Simulation summary

| Crystal | Space group | Case | Theory | Remark | Result |
|---|---|---|---|---|---|
| MgScZrIr | F-43m | (110) surface, 14.1 Å film | r²SCAN+D3(BJ)-ATM | doubtful: the cells may differ in a second way, such as a distortion that only some of them made, so their differences needn't come from the stated change | surface energy γ 1.2 J m⁻² |
| Ni₅AlSe₂ | - | neutral Se on the Ni site (Se_Ni) (10-fold site) in a sheet, 32-atom cell | LDA | doubtful | electron work function 4.9 eV |